Q: What does RPBE on rescaled r2SCAN geometries give for a freestanding [100]-oriented nanowire, 1.31 nm in diameter, of Ag [#225] (32 atoms/cell) (remark: this method missed its lab check on elements' work functions)?
A: The work function Φ is 3.98 eV.

Q: What does scalar-relativistic r2SCAN give for a pair of neutral Ne and Rh atoms in vacuum (lowest state identified, spin-unrestricted SCF)?
A: The mean-square total spin ⟨S²⟩ at a distance of 1.1 Å is 0.76, the mean-square total spin ⟨S²⟩ at a distance of 1.2 Å is 0.76, the mean-square total spin ⟨S²⟩ at a distance of 1.3 Å is 0.76, the mean-square total spin ⟨S²⟩ at a distance of 1.4 Å is 0.75, the mean-square total spin ⟨S²⟩ at a distance of 1.5 Å is 0.75 and the mean-square total spin ⟨S²⟩ at a distance of 1.6 Å is 0.85.

Task: estimate the harmonic transition-state theory on rev-vdW-DF2 result for COOH* dissociation into CO* and OH* on the Al/Ir-terminated IrAl(110) surface (remark: this method missed its lab check on barriers).
Answer: log10 k_fwd (s⁻¹) at 200 °C 5.1, log10 k_fwd (s⁻¹) at 300 °C 6.5, log10 k_fwd (s⁻¹) at 400 °C 7.4 and common logarithm of the rate constant of the back reaction in s⁻¹ per site, at 300 °C and unit coverages -2.4

Q: What does r2SCAN+rVV10 give for isolated Na atom on substrate-free 1H-MoSe2 single layer with two side-by-side through-thickness Se divacancies (at the energy maximum along the penetration reaction coordinate)?
A: The energy penalty for distorting the sheet is 0.89 eV.

Q: What does DD-RSH-CAM give for yttrium substituting for silicon in zinc blende Ge0.5Si0.5 (remark: not converged with the cell's size; a charge may not be stable; this method missed its lab check on levels)?
A: The FWHM at 300 K of the luminescence from electron capture by a centre of charge 0 is 0.30 eV.

Q: What does r2SCAN+rVV10 give for a gain peak (mostly the scissor of NH2 bonded to two Si) in the infrared difference spectrum (after less before, reacting groups only, field normal to the surface, 20 cm-1 line width) of the step N-MoCl4* + NH3 → N-MoCl3(NH2)* + HCl (earlier: MoCl5 binds at N-H and loses Cl as HCl; one surface proton had also moved) on (0001) surface of β-Si3N4 bearing 6.0 NH2 and 6.0 NH per square nanometer (1.5 nm² supercell) (remark: such values missed their lab check in r2SCAN+rVV10; the product may have lower forms)?
A: The ν̃_harm is 1597 1/cm.

Q: What does ωB97M(2)//PBE0-D3(BJ) give for the gas-phase reaction FeCpH(CO)2 → FeCp(CO)2 + H (remark: not checked against measurements; far from the other functionals)?
A: The enthalpy of bond dissociation at 298 K is 321.4 kJ/mol.

Task: estimate the PBEsol (partly with r2SCAN force constants) + T-matrix and Boltzmann transport result for Si on Hf's site in monoclinic HfO2 [P21/c] (charge -2, no free-carrier scattering, 1e20 defects/cm³, averaged over directions) (remark: the same calculation in r2SCAN missed its lab check on dopants that give free carriers; the defect's scattering is probably a little low; the host's anharmonic force constants fit less well than usual).
Answer: relative reduction in κ_ph (300 K) 18 % and additional thermal resistivity at 300 K 16 m K/kW

Task: estimate the scalar-relativistic LDA result for an isolated pair of neutral He and B atoms (lowest electronic state found, classical scattering by the repulsive part of the potential, by centre-of-mass energy) (remark: not checked against measurements).
Answer: MTCS at 100 eV 0.566 Å², MTCS at 300 eV 0.220 Å² and MTCS at 1000 eV 0.0547 Å²

Task: estimate the PBEsol ΔSCF on r2SCAN+rVV10 geometries result for an O atom (bonded to S, and to Cu of the surface) of intact adsorbed MeSO3H on adsorbate-free Cu (111) facet (surface coverage 1.14 nm⁻²) (remark: its lab check passed, but had no case like this).
Answer: oxygen 1s electron binding energy below the Fermi level after calibration against a single experimental peak 532.15 eV

Task: estimate the rev-vdW-DF2 result for SiI3N(C(CH3)(NCH(CH3)2))(CH(CH3)2) adsorbed on Ni-terminated δ-Ni2Si(100) (axes b < a < c) (remark: this method missed its lab check on binding energies; a lower, chelated state may have been missed).
Answer: harmonic Gibbs free energy of adsorption at 10 Pa and 200 °C -0.35 eV, harmonic Gibbs free energy of adsorption at 10 Pa and 300 °C -0.02 eV and harmonic Gibbs free energy of adsorption at 10 Pa and 400 °C 0.31 eV

Q: What does r2SCAN + harmonic transition-state theory give for sulfur interstitial migration in NiSi [#62] (in its stable configuration S displaces Ni and occupies its site, along [010], where diffusion is fastest, S2 pressure of 1 bar, dilute limit assumed, compound formation neglected) (remark: not checked against measurements; the small cell strains the saddle, raising its energy; the barrier within one plane is at rougher settings; one saddle of the network is mostly a move of host atoms, with an assumed prefactor; an unconverged hop may be higher; a lower path may have been missed)?
A: The log₁₀[Φ/(atoms m⁻¹ s⁻¹)] at 100 °C is -42.6, the log₁₀[Φ/(atoms m⁻¹ s⁻¹)] at 400 °C is -16.1 and the log₁₀[Φ/(atoms m⁻¹ s⁻¹)] at 800 °C is -3.7.

Q: What does B3LYP-D4/C-PCM give for the second transition state in the aqueous cleavage of the Si-Si bond of Si(OSiH3)(SiH3)(OH)-SiH3 (a cluster model of silicon with oxygen) by F⁻ (3 further explicit waters, etchant at 1 mol/L, associative path; at this point: Si-Si breaks and H transfer)?
A: The length of the Si–Si bond to the leaving group is 3.340 angstrom and the imaginary frequency magnitude is 48 1/cm.

Q: What does r2SCAN+rVV10 give for polar orthorhombic (Pca21) ZrO2 with Ce on 6.25% of the cation sites (Zr30Ce2O64 SQS (one configuration), (111) film, in-plane strain +3% biaxial, single domain, long axis labelled 1, polarization axis labelled 3 with its sense taken from the fluorite parent) (remark: not checked against measurements)?
A: The elastic stiffness C44 is 69 GPa, the elastic stiffness C55 is 32 GPa and the elastic stiffness C66 is 75 GPa.

Task: estimate the rev-vdW-DF2 result for Al(CH3)2Cl* dissociation into Al(CH3)Cl* and CH3* on the Al/Ni-terminated NiAl(110) surface (remark: this method missed its lab check).
Answer: intrinsic activation energy of the surface step, from the adsorbed reactant 0.27 eV and transition-state energy relative to the gas-phase reactant -0.89 eV

Q: What does r2SCAN-D4//ωB97X-D3(BJ) (ωB97X-V for some structures) give for the bimolecular gas-phase addition step BH3 + RuOF4 → RuH(BH2O)F4 (remark: not checked against measurements; spin-contaminated; a species has a lower, rearranged form)?
A: The enthalpy change of the reaction at 298 K is -159.0 kJ/mol.